DFT results

[rev-vdW-DF2//r2SCAN+rVV10] clean ruthenium (0001) surface, reaction Mo(cht)(CO)3 → C10H7MoO3* + H* (by C-H scission; Mo(cht)(CO)3 = tricarbonyl(cycloheptatriene)molybdenum), 1.01 nm² of surface per supercell (remark: r2SCAN+rVV10 missed its lab check on barriers): transition-state energy (relative to the separated reactants) = -3.51 eV
[rev-vdW-DF2//r2SCAN+rVV10] clean tungsten (110) surface, reaction AlMe2(OiPr) → AlC4H10O* + CH3* (AlMe2(OiPr) = isopropoxodimethylaluminium) at a full inhibitor layer of (dimethylamino)trimethylsilane (bound by SiMe3(NMe2) → SiC5H14N* + ½ H2; 2.0 per nm²), 1.48 nm² of surface per supercell (remark: not checked against measurements; from a constrained structure, not a true saddle; the top may be a constrained point on the way into the layer): transition-state energy (relative to the separated reactants) = 0.57 eV, shift of the transition-state energy by the inhibitor (inhibited less uninhibited surface, each at its best site) = 3.12 eV